[r2SCAN+rVV10] CsRuCl3 (space group Pm-3m, No. 221): ρ = 4.68 g/cc, decomposition energy ΔE_d (compound minus competing phases) = 258 meV atom⁻¹, atomisation energy per atom = 3.49 eV/atom, total density of states (TDOS) at E_F = 0.86 per eV per atom
[DFT (r2SCAN)] LuB3O6 (space group Pca21, No. 29): ρ = 6.05 g/cc, decomposition energy ΔE_d (compound minus competing phases) = 58 meV atom⁻¹, atomisation energy per atom = 6.90 eV/atom